compound & space group & case & functional & average volume per atom [Å³/atom] \\
\hline
WVS2Te2 & P-6m2 & spins alternating (10-10) planes & rev-vdW-DF2 & 20.5 \\
orthorhombic Ir$_{4}$AgCu & No. 38 & - & DFT (PBEsol) & 14.1 \\